Simulation summary

crystal; symmetry; case; experiment; functional; remark; result
tetragonal ZrMgN2 (101) surface; I41/amd; 8.0 Å thin film; -; HISS; -; ionization energy 5.3 eV
orthorhombic ordered AgTe0.5SSe0.5 (010) surface; Cmc21; 4.2 Å thin film; -; DFT-HSE06; -; theoretical band gap 2.0 eV
hexagonal SnAgNb4C2 (11-20) surface; P-6m2; 6.3 Å thin film; -; DFT (LDA); -; work function 4.0 eV
orthorhombic Zn3PtPd3Mn; Pmmm; -; -; DFT-r2SCAN; -; bulk modulus 164 GPa
CdZnS2; Pmc21; (010) surface, 13.8 Å film; -; HISS; -; theoretical band gap 3.3 eV
orthorhombic CoZrSi (010) surface; Pnma; 3.8 Å thin film; -; DFT-r2SCAN; -; surface energy 2.5 J/m²
tetragonal GaCuPt2; I4/mmm; neutral Ga-on-Cu antisite defect, 32-atom supercell, referenced to the pure elements; -; DFT (LDA); doubtful: it includes the strain energy of another functional's geometry; formation energy -0.6 eV
trigonal Sn2GaTi6; P31m; neutral Ga-on-Sn antisite defect, supercell size: 27 atoms; -; DFT-HSE06; -; density of states within about 0.4 eV of the Fermi level 0.630 states/eV per atom
ZrTe3; P21/m; Hf substituting for Zr, 1 in 8; -; r²SCAN+D3(BJ)+SOC; doubtful: it includes the strain energy of another functional's geometry; substitution energy 0.4 eV
CuAuF5; C2/c; -; -; LDA+U; -; largest spin moment on one atom 0.728 μB
monoclinic Sn2AlZr5; C2/c; neutral Zr self-interstitial, 32-atom supercell, referenced to the pure elements; -; PET-OMat-S (machine-learned potential); -; formation energy 3.4 eV
cubic Ir3Ba2O9; I23; Fe substitutional on Ir, 1 of 6 replaced; -; r²SCAN+rVV10; -; "density of states within about 0.4 eV of the Fermi level 0.425 states/eV per atom; spin polarisation near the Fermi level 14.36 %; net spin moment of the cell 1.057 μB; largest spin moment on one atom 2.754 μB"
CsSnBi; P63mc; (11-20) surface, 9.2 Å film; -; HSEsol; -; ionization energy 3.6 eV
ScTi3In3; P63/m; (0001) surface, 11.7 Å film; -; DFT-r2SCAN; -; "mean distance to the nearest neighbour 2.846 Å; distance between the film's outermost nuclei 9.760 Å; shortest distance between two atoms 2.769 Å"
orthorhombic Ni2YbAs2; Fmmm; -; -; DFT-PBEsol; doubtful: it relaxed to a cell whose proportions differ from the given one's by over 8%; volume 16 Å³ per atom
orthorhombic ordered Sb2Se0.5Te2.5 (100) surface; Imm2; 6.5 Å thin film; -; DFT-HSE06; doubtful: it includes the strain energy of another functional's geometry; surface energy 0.1 J/m²
tetragonal SnPd6Nb; P4/mmm; neutral Nb vacancy, supercell size: 32 atoms; -; DFT-r2SCAN; -; "mean outward shift of the defect site's first shell of neighbours 0.020 Å; largest shift of a host atom 0.072 Å"
tetragonal NpOSe (100) surface; P4/nmm; 3.8 Å thin film; -; PBEsol+U; doubtful: it includes the strain energy of another functional's geometry; surface energy 0.2 J/m²
rhombohedral Bi2Te3; R-3m; sheet, 1 layer; Bi2Te3 (R-3m): electron affinity 5.2 eV; rev-vdW-DF2; -; electron affinity 4.6 eV
monoclinic ordered Mg0.125Cd0.375Hg0.5Se; C2; -; -; DFT-PBEsol; -; "hole mass (harmonic mean over directions) 0.667 m_e; energy of mixing from MgHgSe2 and CdHgSe2 in the C2/c structure 1.746 meV/atom"
tetragonal Au2Co8TiSc; P-4m2; -; -; DFT-r2SCAN; doubtful; volume 13 Å³ per atom
trigonal Al6RuSi2; P31m; neutral Al-on-Si antisite defect, 27-atom supercell, referenced to the pure elements; -; OFR2; -; formation energy 0.4 eV
tetragonal AlLiO2 (110) surface; I41/amd; 8.2 Å thin film; -; DFT-HSE06; -; electron affinity 1.6 eV
La2PdZn; P21/m; (110) surface, 10.6 Å film; -; DFT-HSE06; doubtful: it includes the strain energy of another functional's geometry; surface energy 1.0 J/m²